DFT results

With HSE06, we obtain for KLaVWO6 [R-3, #148] a cell volume per atom of 12.5 Å³/atom.
With r²SCAN+rVV10, we obtain for BeGe2P2 [P-4, #81] a cell volume per atom of 18.4 Å³/atom.
With r2SCAN, we obtain for Ni2Pt3 [Immm, #71] a cell volume per atom of 13.6 Å³/atom.
Calculations on Ni3Cu13 [Amm2, #38] with r2SCAN yield a cell volume per atom of 11.2 Å³/atom.
With r2SCAN, we obtain for Cs2ZnOF2 [Cmcm, #63] a cell volume per atom of 23.5 Å³/atom.
With r2SCAN, we obtain for NbInSn [Ama2, #40] a cell volume per atom of 23.1 Å³/atom.
With r²SCAN+rVV10, we obtain for SbB2O2F5 [P-1] a cell volume per atom of 12.5 Å³/atom.
With r2SCAN, we obtain for Sn4Si [I41/a, #88] a cell volume per atom of 31.8 Å³/atom.
With r²SCAN+U, we obtain for CuCoF3 [C2/m, #12] a cell volume per atom of 11.5 Å³/atom.
Calculations on Lu2In3P5 [Pm, #6] (spin polarisation off) with r²SCAN+rVV10 yield a cell volume per atom of 23.5 Å³/atom.
With HSE06, we obtain for CaMn3O4 [Pmn21] a cell volume per atom of 14.1 Å³/atom.
Calculations on Fe3RuAl8 [P42/mnm, #136] with r2SCAN yield a cell volume per atom of 12.9 Å³/atom.
Calculations on ZrSbAs [P2/m, #10] with r²SCAN+rVV10 yield a cell volume per atom of 24.1 Å³/atom.
With r²SCAN+U, we obtain for Gd2Ni2O5 [Pnma, #62] a cell volume per atom of 12.7 Å³/atom.
Calculations on Mg2Sc3ZrON5 [Pm, #6] with r2SCAN yield a cell volume per atom of 11.2 Å³/atom.
Calculations on Mn3FeSi6 [Pcc2, #27] (spin polarisation off) with r2SCAN yield a cell volume per atom of 12.0 Å³/atom.
With r2SCAN, we obtain for BaTaAg [P-3m1] a cell volume per atom of 33.5 Å³/atom.
Calculations on YRuVO6 [P-1, #2] with r²SCAN+rVV10 yield a cell volume per atom of 11.3 Å³/atom.
Calculations on MgAuAs [Pnma, #62] with r²SCAN+rVV10 yield a cell volume per atom of 19.0 Å³/atom.
With r²SCAN+rVV10, we obtain for CrNbRuSe6 [P-1, #2] a cell volume per atom of 21.2 Å³/atom.
With r2SCAN, we obtain for Ca2RuH6 [Fm-3m, #225] a cell volume per atom of 10.3 Å³/atom.
Calculations on V3Zn2N [P4132, #213] with r2SCAN yield a cell volume per atom of 11.6 Å³/atom.
Calculations on Cu4SnO4 [P2/c] with r²SCAN+rVV10 yield a cell volume per atom of 12.9 Å³/atom.
Calculations on Zn3InN3 [P2/m, #10] with r2SCAN yield a cell volume per atom of 12.9 Å³/atom.